TiMoSi2 (space group #31) was studied in r2SCAN+rVV10 (remark: doubtful: it includes the strain energy of another functional's geometry), where its formation energy equals -0.5 eV per atom. Within rVV10, HfTiS2Se2 (space group P2/m) is found to have a formation energy of -1.4 eV per atom. Within PBEsol, In3Ga2P4As (space group R3m) is found to have a formation energy of -0.2 eV per atom. Within PET-MAD-S 1.6 (machine-learned potential), Sc4InN5 (space group R-3m) is found to have a formation energy of -1.8 eV per atom. LiBiBa6N2 (space group P-6m2) was studied in SevenNet-0 (machine-learned potential), where its formation energy equals -0.6 eV per atom. PtCuTeS (space group #119) was studied in PBEsol, where its formation energy equals 0.0 eV per atom. Within MACE-MPA-0+D3(BJ) (machine-learned potential), AlIn5N6 (space group #157) is found to have a formation energy of -0.3 eV per atom. NaTaN2 (space group R-3m) was studied in revTPSS (remark: doubtful: it includes the strain energy of another functional's geometry), where its formation energy equals -0.9 eV per atom. Within PBE, VCoSi (space group #62) is found to have a formation energy of -0.6 eV per atom. Within MACE-MPA-0 (machine-learned potential), InGaAlAsSb2 (space group #21) is found to have a formation energy of 0.0 eV per atom. Within PBEsol, Mg4Te3S (space group #221) is found to have a formation energy of -0.9 eV per atom. As measured, PdSi (Pnma) has a formation enthalpy of -57.7 kJ/mol (298 K). PdSi (space group #198) was studied in r²SCAN (remark: doubtful: it includes the strain energy of another functional's geometry), where its formation energy equals -0.3 eV per atom.